HSE06 hybrid DFT predicts that Mg<sub>6</sub>La<sub>3</sub>Zn<sub>3</sub>AsP<sub>8</sub> (P321, #150) (far pair) (remark: doubtful: the cell, or its vacuum, may be too small for this result) has a pairwise interaction energy ΔE<sub>int</sub> (positive = repulsive) of -0.006 eV. r2SCAN meta-GGA predicts that Ru<sub>2</sub>Al<sub>11</sub>Pb (P1, #1) (middle pair) (remark: doubtful: the reference from which the result counts may be unsound) has a pairwise interaction energy ΔE<sub>int</sub> (positive = repulsive) of -0.221 eV.